Calculated properties

Task: estimate the r²SCAN result for ScZr2Au (No. 99).
Answer: field gradient Vzz (Au) -15.8 ×10²¹ V/m² and field gradient's asymmetry (Au) 0.00

Task: estimate the r2SCAN with spin–orbit coupling result for C6H20CuMnO16 (No. 2).
Answer: orbital moments (spins along [1 −0.54 0.07], Cu) 0.027 μB and orbital moments (spins along [0.85 1 0.94], Cu) 0.026 μB